DFT results

[r²SCAN] tetragonal CaPt4P2 (P42/mnm, no. 136): average volume per atom = 16.2 A^3/atom
[r²SCAN+U] triclinic NaFe3V3O12 (P1, no. 1): shear elastic modulus = 37.4 GPa, elastic modulus = 98.6 GPa, Poisson's ratio ν = 0.32, theoretical density = 3.66 g/cm³, bulk modulus (K) = 88.6 GPa, universal anisotropy index A^U = 0.31